compound & space group & system & theory & reflectance R at λ = 589 nm [%] & n(589 nm) & extinction coefficient at 589 nm & n(193 nm) & extinction coefficient at 193 nm \\
\hline
Pd$_{4}$Ge & P4/nbm & in the unit cell of Au$_{4}$Ge & r2SCAN & 56.32 & 2.486 & 3.258 & 1.014 & 1.541 \\
Ga$_{6}$As$_{3}$P$_{2}$Sb & Cm & uniaxial ε_[001] = +3%, ε$_{⊥}$ = 0 & PBEsol & 44.33 & 4.323 & 1.651 & 0.973 & 2.446 \\
NiCr$_{3}$ & Pm-3n & +1% biaxial strain parallel to (001), zero out-of-plane strain & PBEsol & 71.06 & 3.317 & 5.216 & 1.008 & 2.221 \\
CoMn$_{3}$Ta$_{2}$ & R-3m & - & PBEsol & 62.32 & 3.510 & 4.113 & 1.308 & 2.497 \\